{"compound": "unsupported 8-cation-layer Hf0.5Zr0.5O2 (111) slab cleaved from the centrosymmetric orthorhombic Pbcn phase", "system": "indexed on a 4.9 × 5.7 × 5.2 Å cell, Hf and Zr in alternate planes, bare", "method": "PBEsol on r2SCAN+rVV10 geometries", "remark": "not checked against measurements", "bulk energy of the parent phase with respect to monoclinic P21/c bulk [meV per cation]": 146.2}
{"compound": "zircon-type ZrSiO4", "system": "tantalum substituting for silicon", "method": "HSE06", "remark": "this method missed its lab check on levels", "PL band width W(300 K) for hole capture by the 0 state [eV]": 0.74}
{"compound": "F-43m phase of AlSb with C-for-Sb substitution at 6.25% of the Sb positions (doping level 1.1×10²¹ cm⁻³)", "system": "periodic array of neutral dopants, at the undoped r2SCAN+rVV10 lattice, no spin-orbit coupling", "method": "TASK on r2SCAN geometries", "remark": "not checked against measurements", "cell volume times rms matrix element of the dopant potential between valence states separated by 0.72 Å⁻¹ and lying 0.22 eV from the band edge [eV Å³]": 140}
{"compound": "AlSb", "space_group": "F-43m", "system": "knocked-on aluminum atom, bonded to 4 Sb, 144-atom cell at 0 K, kicked along [0.27 -0.77 1], 48° from pointing at a bonded neighbour, on a line that passes 1.1 Å from the Al atom 4.2 Å ahead, one trajectory after a recoil of 9.95 eV", "method": "r2SCAN molecular dynamics", "PKA displacement magnitude Δr(t = 35.76 fs) [Å]": 2.50, "PKA displacement magnitude Δr(t = 53.7 fs) [Å]": 3.44, "PKA displacement magnitude Δr(t = 81.05 fs) [Å]": 4.45, "PKA displacement magnitude Δr(t = 123.69 fs) [Å]": 5.79, "PKA displacement magnitude Δr(t = 181.85 fs) [Å]": 5.18, "PKA displacement magnitude Δr(t = 274.38 fs) [Å]": 4.78}
{"compound": "(1-102) surface of α-Al2O3 with 4.1 HBr per nm² adsorbed on the clean surface", "system": "1.22 nm² cell", "method": "r2SCAN+rVV10", "avg. Bader partial charge, added Br on 1 Al [e]": -0.76, "mean length of the Br-Al bonds formed by added Br with Al coordination number 1 [Å]": 2.382}
{"compound": "Rh", "space_group": "Fm-3m", "system": "Cu-C pair (Cu on Rh's site and interstitial C), 108-site supercell, 3.32 Å apart, sharing 3 host neighbours, C beside 6 Rh", "method": "r²SCAN", "excess relaxation volume of the pair over the two separated defects combined [Å³]": -0.1, "largest displacement among the host lattice atoms [Å]": 0.10, "partial charge on copper from Bader analysis [e]": 0.23, "minimum Cu-Rh distance [Å]": 2.66, "distance of the copper atom from its nominal lattice position [Å]": 0.04, "partial charge on carbon from Bader analysis [e]": -0.56}
{"compound": "beta-Ga2O3", "space_group": "C2/m", "system": "tin substituting for gallium paired with the gallium vacancy, charge -1, spin 1/2, on the Ga site with 4 O at a mean 1.84 Å and the Ga site with 4 O at a mean 1.84 Å, about Cs symmetry, nucleus: Sn with 6 O at 2.02 to 2.06 Å, part of the defect, 3.71 Å from the atom with the most spin", "method": "DD-PBE0 on HSE06 geometries", "remark": "this charge is never the stable one; the isotropic part lacks core polarization", "a_iso(¹¹⁹Sn) [MHz]": 3.15, "anisotropic ¹¹⁹Sn hyperfine coupling constant b (A∥ = a + 2b) [MHz]": -0.58}
{"compound": "amorphous Ga-Zn oxide (Ga:Zn = 1:1)", "system": "O atom (neighbours Ga at 1.87 Å (which has 5 O), Zn at 1.93 Å (4 O), Zn at 2.00 Å (3 O); 3.2 Å from the defect) at an O vacancy (charge 0; the missing O was bonded to 1 Ga and 3 Zn; nearest metals Zn at 1.6 Å, Zn at 1.6 Å, Zn at 1.9 Å, Ga at 2.2 Å and Ga at 3.2 Å), 1 eV broadening, energy scale calibrated to ZnO's measured peak", "method": "r2SCAN with a full core hole", "remark": "such values missed their lab check; a learned potential made the glass", "photon energy at which the O K-edge absorption cross section first reaches 0.25 Mb [eV]": 531.88, "normalized first moment of the O K-edge XAS spectrum over 528–548 eV [eV]": 538.66, "energy of the 1st of 3 peaks in the oxygen K-edge X-ray absorption spectrum [eV]": 533.2, "hν at the 2nd of 3 O K-edge absorption maxima [eV]": 534.7, "O K-edge absorption peak energy (3rd of 3 peaks) [eV]": 546.8}
{"compound": "ZrC", "space_group": "Fm-3m", "system": "platinum diffusing by the vacancy mechanism, on Zr's site, paired with a vacancy of Zr", "method": "PBEsol on r2SCAN geometries", "remark": "not checked against measurements", "binding energy of the solute–vacancy pair (positive values mean binding) [eV]": 3.20}
{"compound": "protolytic elimination of HF from W(OH)2F4 + H2O to form W(OH)3F3 in the gas phase", "method": "transition-state theory with Eckart tunneling on PBE0-D3(BJ)//ωB97X-D3(BJ)", "remark": "the same calculation in ωB97M-V missed its lab check on rates", "log10 k_HPL at 100 °C (k in cm³/molecule/s)": -22.9, "log10 k_HPL at 200 °C (k in cm³/molecule/s)": -21.3, "log10 k_HPL at 300 °C (k in cm³/molecule/s)": -20.2, "log10 k_HPL at 400 °C (k in cm³/molecule/s)": -19.4}
{"compound": "α-cristobalite SiO2(101) surface with 4.9 single silanol groups per nm²", "system": "band of the O-H stretch of hydrogen-bonded OH bonded to Si (one mode per cell) at the reacting site after the step O-Ru(C5H5)* + H2O + H2O → O-Ru(OH)* + CpH + H2O (earlier: RuCp2 binds at O-H and loses Cp as CpH), 1.6 nm² cell", "method": "PBEsol", "remark": "such values missed their lab check in r2SCAN+rVV10; the product may have lower forms", "vibrational frequency in the harmonic approximation [1/cm]": 2898}
{"compound": "iPrOH adsorbed on hydroxylated monoclinic HfO2(001), with 7.6 bridging OH per nm²", "system": "coverage 0.95 per nm², intact", "method": "HSE06-D3//r2SCAN+rVV10", "remark": "not checked against measurements", "E_slab+ads − E_slab − E_ads,free [eV]": -1.21}
{"compound": "MgO", "system": "palladium substituting for magnesium, charge +1, spin 1/2, about D4h symmetry, nucleus: Mg with 6 O at 2.05 to 2.11 Å, 4.26 Å from the atom with the most spin, mean of 2 alike", "method": "r2SCAN on HSE06 geometries", "²⁵Mg quadrupolar coupling constant CQ [MHz]": -2.54, "spin density integrated over the atom's Voronoi cell [electrons]": 0.010}
{"compound": "the aqueous cleavage of the Si-N bond of Si(CH3)3-NHSiH3 (a cluster model of SiCN) by H3PO4 with H3O⁺", "system": "3 further explicit waters, etchant at 1 mol/L, its parts already together, direct path with no adduct", "method": "ωB97M-V/SMD//B3LYP-D4", "remark": "this method missed its lab check; the change with temperature is unreliable; ωB97M-V's Si-N barriers are far below those from measured etch rates", "Δ‡G at 80 °C (greatest increase from the reactants or any preceding local minimum) [kJ/mol]": 29.7, "log₁₀(k_TST/s⁻¹) per bond (80 °C, [preassociated etchant] = 1 M)": 8.5, "Δ‡G at 160 °C (greatest increase from the reactants or any preceding local minimum) [kJ/mol]": 45.6, "log₁₀(k_TST/s⁻¹) per bond (160 °C, [preassociated etchant] = 1 M)": 7.5}
{"compound": "bare Al(111)", "system": "band of the C-H stretch of CH bonded to two C (4 modes per cell) at the reacting site after the step RuCp2 → Ru(C5H5)* + C5H5*, 1.1 nm² cell", "method": "PBEsol", "remark": "the product may have lower forms", "mean bond length ⟨r⟩ of the stretching bonds [Å]": 1.094}
{"compound": "SiH2I adsorbed on Ru/Si-terminated CsCl-type RuSi(110) precovered with 2.1 tmm per nm²", "system": "0.97 nm² cell, tmm: trimethylenemethane", "method": "RPBE//rev-vdW-DF2", "remark": "the same calculation in rev-vdW-DF2 missed its lab check on clean surfaces", "ΔE_form with SiH4, HI and H2 gases as the energy reference [eV]": -1.39, "ΔE_ads relative to the clean surface (positive = weaker adsorption) [eV]": 0.03}
{"compound": "Si0.5Ge0.5(100)-(2×1), with one F on each dimer atom", "system": "etch step (*Si)2(*SiF)GeF + HF(g) → (*Si)2GeF2 + *SiHF (HF breaking the Ge-Si dimer bond), at a site where one Ge atom starts bonded to F at 1.74, Si at 2.40, Si at 2.41, Si at 2.46 Å, 1.22 nm² cell", "method": "rev-vdW-DF2//r2SCAN+rVV10", "remark": "r2SCAN+rVV10 missed its lab check on barriers; one random arrangement of the alloy", "reaction barrier with respect to the adsorbed reactant [eV]": 1.54}
{"compound": "gaseous Ta(OEt)4", "system": "name: tetraethoxotantalum", "method": "binary-encounter-Bethe (BEB) theory on G0W0 levels//ωB97X-D3(BJ)", "remark": "not checked against measurements", "total electron-impact ionization cross section at the peak [Å²]": 36.7, "peak position of the electron-impact ionization cross section [eV]": 77}
{"compound": "gaseous B(OH)3", "system": "name: trihydroxyborane", "method": "binary-encounter-Bethe (BEB) theory on G0W0 levels//ωB97X-D3(BJ)", "remark": "this method missed its lab check", "total electron-impact ionization cross section at the peak [Å²]": 7.38}
{"compound": "interstitial O near the interface of amorphous Hf0.5Zr0.5O2 on amorphous SiO2", "system": "5.8 Å into the amorphous Hf0.5Zr0.5O2 from interface 2, bonded to 2 O at charge +2, bonded to 1 Hf + 2 Zr at charge -2", "method": "HISS", "remark": "one site in one model; its depth differs with its charge; the same calculation in HSE06 missed its lab check", "trap energy ET − EV for the +2/0 transition, with respect to the a-Hf0.5Zr0.5O2 valence band [eV]": 1.65}
{"compound": "free-standing wurtzite (P6_3mc) AlN(10-10) slab with 6 cation layers", "system": "3×2 cell, bare, doped with 1 Sc for Al per 92 Å² cell, dopants in the outermost cation layer", "method": "r2SCAN+rVV10", "remark": "not checked against measurements", "solution energy (taking up rock-salt ScN and giving off wurtzite AlN) [eV per Sc]": 0.148, "doping-induced change in the vacuum level difference (dopant-side surface minus opposite surface) [eV]": -0.57}
{"compound": "β-Si3N4(0001) (6.0 OH/nm², 6.0 NH/nm²) after Br substitution of 2.0 OH/nm²", "system": "1.50 nm² cell", "method": "r2SCAN+rVV10", "remark": "the starting surface has a lower form", "vacuum level shift relative to the unmodified surface, referenced to the electrostatic potential deep in the slab [eV]": -0.11}
{"compound": "amorphous phase of In-Ga-Zn-O with 1:3:2 cation stoichiometry", "system": "In atom (neighbours O at 2.09, 2.09, 2.14, 2.18 and 2.21 Å; nearest metal Ga at 3.25 Å; 2.48 Å from the defect) at interstitial H (charge +1; as a hydroxyl; nearest metals Zn at 2.4 Å, In at 2.5 Å, Zn at 2.6 Å, Ga at 2.8 Å and Zn at 3.5 Å)", "method": "LAK on r2SCAN geometries", "remark": "such values missed their lab check, which had only other elements; a learned potential made the glass", "¹¹⁵In NQCC (C_Q) [MHz]": 224, "electric-field-gradient (EFG) asymmetry η": 0.08}
{"compound": "single Ta atom on suspended monolayer h-BN with a B monovacancy, 2% biaxial tension applied", "method": "rev-vdW-DF2 on r2SCAN+rVV10 geometries", "remark": "the same calculation in r2SCAN+rVV10 missed its lab check", "binding energy at the most stable site, relative to the free atom (positive = bound) [eV]": 11.83, "relative energy of the permeation transition state (reference: isolated atom) [eV]": -11.28, "most favorable site energy, adatom on the perfect sheet as reference [eV]": -11.03, "transition-state energy for passing through the sheet, relative to an adatom on the pristine sheet [eV]": -10.48}